Computed values

tetragonal Hf2Pt2InSb [#115] (gap: HSE06, wavelength: 365, period: 100, width: 30, height: 150) was studied in Meep, on PBEsol with the gap of HSE06, where its WGP ER (λ = 365 nm) equals 46.2 dB and its WGP transmittance at 365 nm equals 61 %. tetragonal AgZnPSe4 [#82] was studied in TASK, where its computed TASK band gap indirectness (E_dir − E_g) equals 0.01 eV. Ge3P4 [I-42m] was studied in r2SCAN, where its bulk modulus equals 58 GPa. Within r2SCAN, cubic Cs2KCrF6 [#225] (remark: the magnetic order is undecided) is found to have a magnetic moment of 0.30 μB/atom. trigonal MgTi4S7 [#164] was studied in r2SCAN+rVV10, from the Fermi surface, where its mean plasma frequency equals 1.59 eV. Within Boltzmann equation in the hybrid HSE06, orthorhombic HfSnO4 [#65] (temperature: 300) is found to have a directionally averaged HSE06 κ_L at 300 K of 33.7 W/m-K, a lowest directional lattice thermal conductivity at 300 K from the Boltzmann transport equation with HSE06 of 25.48 W/m-K, a ratio of κ_L along the most conductive direction to that along the least conductive at 300 K (Boltzmann transport, HSE06) of 1.88, an average phonon linewidth-to-frequency ratio at 300 K from the Boltzmann transport equation with HSE06 of 1.03 % and a wave-like tunneling fraction of κ_L at 300 K from the Boltzmann transport equation with HSE06 of 0.94 %. Within r2SCAN, cubic Sc3GaC [#221] is found to have a ρ of 4.04 g/cc, an energy relative to competing phases of -154 meV/atom, an atomization energy per atom of 5.29 eV atom⁻¹ and a DOS at E_F of 0.07 per eV per atom. trigonal Hf2ZrC3 [#164] was studied in r2SCAN, where its resistivity ρ at 300 K equals 14.7 micro-ohm cm. The (001) surface plane of tetragonal Zn2SnAs2Se [#119] was studied in r2SCAN, where its surface energy per unit area equals 0.54 J/m^2. rhombohedral NiMnCr2O6 [#146] was studied in r2SCAN+U, where its heat of formation equals -1.99 eV atom⁻¹. Within r2SCAN+U, tetragonal Mn2VO6 [#136] is found to have a heat of formation of -2.07 eV atom⁻¹. The (111) surface plane of tetragonal HfBeGa2 [#123] was studied in PBEsol, where its E_vac − E_F equals 4.51 eV. Within r2SCAN, Al3Ge2Sb2 [R3] is found to have an elastic shear modulus of 20 GPa and a Young's modulus E of 54 GPa. Within HSE06, Os3P3Te2Se [P21/c] is found to have a computed minimum direct band gap of 2.14 eV. Within r2SCAN, from the optical spectrum, orthorhombic C8H8Br [#21] is found to have an ω_p,intra of 4.32 eV. The (01-12) surface plane of rhombohedral CdS [#160] was studied in r2SCAN, where its surface energy per unit area equals 0.59 J/m^2.